DFT results

With r2SCAN meta-GGA, we obtain for Re2 Si2 Th1 [Imma, no. 74] a volume of 18 Å³ per atom.

With r2SCAN+rVV10, we obtain for Ba4 O12 Sn1 Ti3 [P63mc, no. 186] a volume of 13 Å³ per atom.